Calculated properties

formula, case, method, remark, transition level ε(-/+) measured down from the CBM [eV]
substitutional fluorine impurity (F_O) in low-density (5.24 g cm⁻³) amorphous InGaZnO₄, "O site, original bond lengths 2.00 Å (Zn), 2.04 Å (In), 2.05 Å (In)", HISS, a learned potential made the glass; not checked against measurements; one site in one model, -0.30